Computed values

Formula & Symmetry & Case & Functional & min. optical phonon freq. at Γ (imag. as negative) [cm⁻¹] \\
\hline
HfZrN2 & P-3m1 & - & SevenNet-0 (machine-learned potential) & 83.62 \\
orthorhombic TaIrSi$_{2}$ & Pmn2$_{1}$ & - & PET-MAD-S 1.6 (machine-learned potential) & 68.09 \\
trigonal B$_{2}$NP & P3m1 & [1$\bar{1}$00] axis strained uniaxially by -0.5% & MACE-MPA-0 (machine-learned potential) & 269.8 \\
WZ GaAs & - & same cell size and shape as AlAs & PET-MAD-S 1.6 (machine-learned potential) & 63.12 \\